DFT results

According to r²SCAN, Cs2NH5 (space group Cm) has a mean atomic volume of 20.6 Å³ per atom.